First-principles data

Pt3Cd in Pm-3m, -1.6% biaxial strain in the (001) plane
functional: HSE06
mean atomic volume: 15.8 Å³ per atom